crystal; symmetry; system; functional; remark; ²⁹Si isotropic hyperfine coupling constant [MHz]; anisotropic HF interaction constant b for ²⁹Si (defined by A∥ = a + 2b) [MHz]
diamond cubic elemental silicon; No. 227; gallium-manganese pair (Ga(Si)–Mnᵢ), charge 0, spin 2, about Cs symmetry, nucleus: Si with 3 Si at 2.34 to 2.39 Å, 1 Ga at 2.45 Å and 1 Mn at 2.77 Å, 2.77 Å from the atom with the most spin; hybrid DFT (HSE06); the isotropic part lacks core polarization; -6.22; -0.81
zircon-type ZrSiO₄; -; phosphorus-phosphorus pair (P(Si)–P(Si)), charge +1, spin 1/2, about Cs symmetry, nucleus: Si with 4 O at 1.61 to 1.63 Å, 3.65 Å from the atom with the most spin, mean of 2 alike; DD-PBE0 on HSE06 geometries; "this charge is never the stable one; the isotropic part lacks core polarization"; -0.08; -0.53
4H-carborundum; No. 186; chlorine-fluorine pair (Cl(C)–Fᵢ), 4H polytype, charge -1, spin 1/2, on the hexagonal site of C, about C1 symmetry, nucleus: Si with 4 C at 1.88 to 1.90 Å and 1 Si at 2.64 Å, 2.64 Å from the atom with the most spin; DD-PBE0 on HSE06 geometries; "rough, as it's sensitive to the k-mesh; the isotropic part lacks core polarization"; -0.50; -1.49
zinc-blende SiGe; F-43m; interstitial Mn, an ordered alloy, charge 0, spin 3/2, about C3v symmetry, nucleus: Si with 4 Ge at 2.38 to 2.43 Å and 1 Mn at 2.53 Å, 2.53 Å from the atom with the most spin; DD-PBE0 on HSE06 geometries; "the ground state is unsure; the isotropic part lacks core polarization"; 6.09; 1.15
β-Si3N4; P63/m; Bi on Si's site, charge 0, spin 1/2, about Cs symmetry, nucleus: Si with 4 N at 1.69 to 1.76 Å, 1.69 Å from the atom with the most spin, mean of 2 alike; PBEsol on HSE06 geometries; "this charge is never the stable one; the isotropic part lacks core polarization"; 6.60; -0.98
α-quartz silicon(IV) oxide; No. 154; gallium-zirconium pair (Ga(Si)–Zr(Si)), charge 0, spin 1/2, about C1 symmetry, nucleus: Si with 4 O at 1.60 to 1.62 Å, 4.18 Å from the atom with the most spin; PBEsol on HSE06 geometries; "HSE06, which gave the structure, may spread the hole too far; the isotropic part lacks core polarization"; 0.04; -0.20
ferroelectric orthorhombic hafnium(IV) oxide; -; carbon-silicon pair (C(O)–Si(Hf)), charge -1, spin 1/2, on the O site with 4 Hf at a mean 2.18 Å, about C1 symmetry, nucleus: Si with 3 O at 1.68 to 1.74 Å and 1 C at 1.86 Å, part of the defect, 1.86 Å from the atom with the most spin; hybrid DFT (HSE06); "this charge is never the stable one; the electron may be partly the host's own; the isotropic part lacks core polarization"; 44.3; -1.08